First-principles data

formula	symmetry	system	theory	volume per atom [A^3/atom]
Al<sub>6</sub>AsP<sub>5</sub>	C222	uniaxial [010] strain of +1.6%	GFN1-xTB (tight binding)	21.6
ordered CdSiP<sub>0.5</sub>Sb<sub>0.5</sub>As	C2	-	r2SCAN+SOC	24.7